Computed values

Compound  Space group  Method  ΔE of decomposition yielding Ga(s) [eV per Ga atom]
tetragonal Rh2ZrGa  I4/mmm  r²SCAN  1.18